## Ga11Cu7S20 [No. 16]
HSE06+D3 results
formation enthalpy: -0.71 eV per atom